Within HSE06, indium on the palladium site (In_Pd) in tetragonal BaLa2O5Pd in P4/mbm (1 of 4 replaced) is found to have a lattice constant a of 6.879 Å, a lattice constant c of 6.044 Å, a mean distance from the doped site to its 4 nearest neighbours of 2.039 Å and a change in volume per atom of 2.284 %.

Within HSE06, Se substituting for I in a sheet of ZrS2I2 (1 in 12) is found to have a lattice constant a of 7.246 Å, a lattice constant b of 12.44 Å, a height between the outermost atoms of 3.990 Å, a mean distance from the doped site to its 2 nearest neighbours of 2.759 Å and a change in area per atom of -1.415 %.

monoclinic N3Y2Zr2 in C2/m was studied in PBEsol, where its lattice constant a equals 11.34 Å, its lattice constant b equals 3.369 Å, its lattice constant c equals 5.718 Å and its β of the conventional cell equals 104.6 °.

Within r²SCAN, hafnium on the vanadium site (Hf_V) in tetragonal Pt6TaV in P4/mmm (1 of 4 replaced) is found to have a lattice constant a of 3.960 Å, a lattice constant c of 7.898 Å, a mean distance from the doped site to its 12 nearest neighbours of 2.820 Å and a change in volume per atom of 0.987 %.

Fluorine on the sulfur site (F_S) (next to 2 Hf) in orthorhombic HfS4Sr2 in Pbam (1 of 16 replaced) was studied in r²SCAN, where its lattice constant a equals 7.390 Å, its lattice constant b equals 11.96 Å, its lattice constant c equals 3.948 Å, its mean distance from the doped site to its 2 nearest neighbours equals 2.313 Å and its change in volume per atom equals -0.215 %.

Within r²SCAN, monoclinic BiS6Sb3 in P21/m is found to have a lattice constant a of 11.48 Å, a lattice constant b of 3.884 Å and a lattice constant c of 11.83 Å.

Cd2SeTe in Pmm2 was studied in r²SCAN, where its lattice constant a equals 4.501 Å, its lattice constant b equals 4.501 Å and its lattice constant c equals 18.91 Å.

Within r²SCAN, Zr substituting for Ti in Ti2InS in R-3m (1 in 14) is found to have a lattice constant a of 3.420 Å, a lattice constant c of 21.33 Å, a mean distance from the doped site to its 3 nearest neighbours of 2.521 Å and a change in volume per atom of 1.300 %.

Within r²SCAN, orthorhombic C2SiZr4 in Cmcm is found to have a lattice constant a of 3.443 Å, a lattice constant b of 11.25 Å, a lattice constant c of 11.71 Å, a density of 6.110 g/cm³, a mean distance to the nearest neighbour of 2.361 Å and a mean distance from Zr to its 2 nearest neighbours of 2.334 Å.

Within PBEsol, tetragonal Al2CoNi in P4/mmm is found to have a lattice constant a of 2.857 Å, a lattice constant c of 5.653 Å, a density of 6.177 g/cm³, a mean distance to the nearest neighbour of 2.458 Å and a mean distance from Co to its 12 nearest neighbours of 2.581 Å.

Within r²SCAN, rhombohedral ordered Sn1.5Ge0.5SiN4 in R3m is found to have a lattice constant a of 5.997 Å and a lattice constant c of 14.73 Å.

Within r²SCAN, lanthanum on the yttrium site (La_Y) in tetragonal In3N6Sc2Y in P4/mmm (1 of 4 replaced) is found to have a lattice constant a of 3.328 Å, a lattice constant c of 13.88 Å, a mean distance from the doped site to its 6 nearest neighbours of 2.425 Å and a change in volume per atom of 1.618 %.

A slab cut parallel to the (100) plane of Fe4Ge2Lu (≈10-Å-thick layer) was studied in PBEsol, where its lattice constant a equals 3.755 Å, its lattice constant b equals 7.033 Å, its mean distance to the nearest neighbour equals 2.373 Å and its height between the outermost atoms equals 10.27 Å.

Within r²SCAN, Sc2InAlN4 in Cmmm is found to have a lattice constant a of 6.285 Å, a lattice constant b of 8.917 Å and a lattice constant c of 3.124 Å.

tetragonal O2SeY2 in I4/mmm was studied in HSE06, where its lattice constant a equals 3.813 Å, its lattice constant c equals 12.07 Å, its density equals 5.462 g/cm³, its mean distance to the nearest neighbour equals 2.427 Å and its mean distance from Y to its 4 nearest neighbours equals 2.209 Å.

Ca2SCl2 in R-3m was studied in r2SCAN+D3(BJ), where its lattice constant a equals 4.037 Å, its lattice constant c equals 27.13 Å, its density equals 2.382 g/cm³, its mean distance to the nearest neighbour equals 2.749 Å and its mean distance from Ca to its 6 nearest neighbours equals 2.786 Å.